[HSE06] regular As-As bond with an added Cl atom near the Al₂O₃/As-terminated In₀.₅Ga₀.₅As(001) interface, in the In₀.₅Ga₀.₅As, 1.2 Å away from interface 1 with Al₂O₃, top (001) face, arsenic termination (remark: one site in one model; this method missed its lab check): a_iso (75As, atom with the most spin, q = +2) = 92.6 MHz